Computed values

[DD-r2SCAN] cubic Sc2O3 (Ia-3), N on O's site, net spin 1 μB at charge +2 and 0 μB at charge +1: mass-weighted atomic displacement between the relaxed +2 and +1 charge states = 1.71 amu^½ Å, maximum displacement of any atom between the q = +2 and q = +1 geometries = 0.13 Å
[HSE06 on r2SCAN+rVV10 geometries] unsupported 6-cation-layer (101) slab cleaved from ferroelectric o-ZrO2 (Pca21), c as the polar axis, uptake of 3 H2O per surface plus transfer of 1 H⁺ from the positive to the negative surface, cell area 37 Å² (remark: this method missed its lab check; sensitive to the arrangement of H; the k-mesh can miss a band edge): bulk-referenced IP on the positive side of the polarization = 6.17 eV
[r2SCAN on r2SCAN+rVV10 geometries] am-SiO2 with a surface concentration of 4.1 Si-CH3 moieties per nm², C atom (bonded to 2 H, O and C; one of 4 alike) of intact adsorbed Hf(OEt)4, adsorbate coverage of 0.34 per nm² (remark: one small patch, and a learned potential made the glass): net Bader charge of the carbon atom in the ground state = 0.61 e, Bader charge of C with the core hole (hole charge included) = -0.51 e, core-hole-induced increase in the adsorbate's Bader electron count (overestimates CT) = 0.06, spread of the C 1s initial-state shifts across like atoms (highest minus lowest) = 0.26 eV
[DD-PBE0 on HSE06 geometries] c-BN, complex formed by the hydrogen interstitial and boron-site carbon, charge +1, spin 1/2, about C3v symmetry, nucleus: B with 4 N at 1.53 to 1.57 Å, 3.0 Å from the atom with the most spin, mean of 3 alike: isotropic hyperfine parameter a for ¹¹B = -6.19 MHz, ¹¹B anisotropic hyperfine constant b (A∥ = a + 2b) = 1.14 MHz, e²qQ/h for ¹¹B = -0.36 MHz, spin-up minus spin-down electron count in the atom's Voronoi cell = -0.001 electrons
[RPBE//rev-vdW-DF2] reaction NbF5* → NbF4* + F* on Si-terminated NbSi2(10-12) precovered with 13.7 F per nm², A = 1.53 nm² (remark: the surface itself rearranges; an adsorbed state may be short-lived; it may split as it lands; the layer rearranges into a higher form than its reference, and a lower one may exist; may include a further rebuilding of the surface; no saddle, and the path may rise further; the reactant is unbound in this method, so this means little): E_a along the proposed path (from the adsorbed reactant) = 4.40 eV
[r2SCAN-D4/SMD//B3LYP-D4 with no outer waters] C3H2O4²⁻ coordination to aqueous [Sc(C3H2O4)(H2O)4]⁺ forming [Sc(C3H2O4)2(H2O)2]⁻ with loss of 2 H2O, ligand, in any protonation state: malonate (remark: the same calculation in ωB97M-V/SMD missed its lab check; the method's mean absolute error on like measurements is 10.1 log units): common logarithm of the equilibrium binding constant at 25 °C = 17.5
[ωB97M-V/SMD//B3LYP-D4] second activated complex formed as H3PO4 breaks the Si–N bond of SiF3–N(SiH3)2 (a cluster mimicking silicon nitride) in aqueous medium, 2 further explicit waters, etchant at 1 mol/L, associative path; at this point: H transfer: Wiberg index of the scissile Si–N bond to the leaving group = 0.75, IAO charge on the central Si atom = 1.97 e, IAO-derived partial atomic charge on the N being displaced = -1.33 e
[r2SCAN+rVV10] trimethylchlorosilane (TMCS) adsorbed on clean Ni(100), 1.04 intact molecules per nm² (remark: at best metastable, as a reacted form is lower in r2SCAN+rVV10): shortest interfacial Cl-Ni bond, adsorbate Cl to substrate Ni = 2.32 Å, largest adsorption-induced change in Si-Cl bond length = 0.066 Å, largest adsorption-induced change in Si-C bond length = -0.010 Å